First-principles data

[PBEsol] AgC2N3 (space group Pnma), at 4 GPa: me* = 0.63 m_e
[PET-MAD-S 1.6 (machine-learned potential)] Ag₅Cd₂ (space group P1̄, #2): Hill shear modulus = 22.11 GPa, Hill-averaged Young's modulus = 60.45 GPa, νH = 0.367, polycrystalline longitudinal elastic wave velocity vl = 3.260 km/s, transverse sound velocity vt of the polycrystalline aggregate = 1.493 km/s, θD^el = 190.2 K
[r²SCAN] ordered Mg₀.₂₅Hg₀.₂₅Zn₀.₃₇₅Cd₀.₁₂₅S (space group Pm, #6): strong-absorption onset (α = 10 μm⁻¹) = 3.224 eV, power reflection coefficient at 589 nm = 19.63 %, refractive index at 589 nm = 2.572, imaginary part of the refractive index at 589 nm = 0.202, refractive index at 193 nm = 2.499, imaginary part of the refractive index at 193 nm = 1.327
[PBEsol] Cs₄HfO₄ (space group C2/m, #12) (remark: doubtful): hole eff. mass (directional harmonic avg.) = 3.802 m_e
[PBEsol] TiV₂W (space group Immm, #71), (100) biaxial strain, ε = -3%: near-Fermi-level density of states (DOS, window half-width ≈ 0.2 eV) = 1.398 states/eV per atom, avg. Fermi velocity vF = 3.079 10⁵ m/s, strain energy = 26.58 meV atom⁻¹, half-trace of the in-plane stress tensor (compression negative) = -9.637 GPa
[LDA] TiNbO₄ (space group I4̄m2, #119), under +2.25% shear between [100] and [001]: near-Fermi-level density of states (DOS, window half-width ≈ 0.2 eV) = 0.667 states/eV per atom, highest spin moment of any atom = 0.000 Bohr magnetons
[MN15] MgAg₂SnSe₄ (space group I4̄, #82): computed minimum direct band gap = 2.542 eV
[PBEsol] ordered NbMn₂Ge₀.₅Si₀.₅ (space group P4/mmm, #123): crystallographic density Dx = 8.286 g/cm³, mean nearest-neighbour (NN) spacing = 2.525 angstrom, unit-cell parameter a = 4.252 angstrom, unit-cell parameter c = 5.612 angstrom, mean distance between the niobium site and the 14 closest atoms = 2.743 angstrom
[r²SCAN] AgAlGeS4 (space group I-4): unit-cell parameter a = 5.726 angstrom, unit-cell parameter c = 9.664 angstrom, crystallographic density Dx = 3.519 g/cm³, mean nearest-neighbour (NN) spacing = 2.278 angstrom
[PBEsol] ordered In₀.₅Ga₀.₅Sb (space group Cmmm, #65): near-Fermi-level density of states (DOS, window half-width ≈ 0.2 eV) = 0.514 states/eV per atom
[BEEF-vdW] NiAu₂Sn₄ (space group C2/m, #12) (remark: doubtful: it includes the strain energy of another functional's geometry): formation energy per atom = -0.12 eV/atom
[r²SCAN] Mn2PtPdNi2 (space group P4/mmm), at 2 GPa: near-Fermi-level density of states (DOS, window half-width ≈ 0.2 eV) = 0.555 states/eV per atom, spin polarization around the Fermi energy = -43.75 %, highest spin moment of any atom = 3.941 Bohr magnetons, orbital magnetic moment of the most magnetic element = 0.010 Bohr magnetons
[SOGGA] MnTiF6 (space group Fm-3m): νH = 0.337, polycrystalline longitudinal elastic wave velocity vl = 6.472 km/s, transverse sound velocity vt of the polycrystalline aggregate = 3.212 km/s, θD^el = 431.3 K
[PBEsol] Li₂HgSiS₃Se (space group Cm, #8): me* = 0.22 m_e
[HSEsol] Ni₂Pd₂Cu (space group Cmcm, #63): near-Fermi-level density of states (DOS, window half-width ≈ 0.2 eV) = 0.289 states/eV per atom, spin polarization around the Fermi energy = -27.02 %, highest spin moment of any atom = 1.052 Bohr magnetons
[r²SCAN] Sr₄In₃AuN₄ (space group I4mm, #107), (001) biaxial strain, ε = -1.5%: volume per atom = 19.7 Å^3/atom
[HSE06] RbTlLi₂Cd₂Te₄ (space group C222, #21) (remark: without LO-TO splitting): highest-frequency Γ mode without LO–TO splitting = 300 cm⁻¹
[PBEsol] calcium metavanadate (CaV₂O₆) (space group P3̄1m, #162): computed energy gap = 1.80 eV
[MACE-MPA-0 (machine-learned potential)] CoNiMn₂ (space group P6̄m2, #187), lattice parameters set to CoNiPt₂ values: C44 = 30.30 GPa, νH = 0.217, polycrystalline longitudinal elastic wave velocity vl = 3.705 km/s, transverse sound velocity vt of the polycrystalline aggregate = 2.228 km/s, θD^el = 306.7 K
[PBEsol] CsSrCO₃F (space group P6̄m2, #187): me* = 0.51 m_e
[r²SCAN] ordered ScHf₂.₅Zr₀.₅N₄ (space group I4/mmm, #139), pressure: 6 GPa: computed energy gap = 0.00 eV
[MACE-MPA-0 (machine-learned potential)] TiV2Cr (space group Immm): lowest optical phonon frequency at Γ (imaginary shown as negative) = 172.3 cm⁻¹
[HSE06] Mn₆NiAs₂ (space group P6̄2m, #189) (remark: doubtful): volume per atom = 17.3 Å^3/atom
[r2SCAN+rVV10] CrAl (space group Fd3̄m, #227): net spin moment = 0.00 μB per atom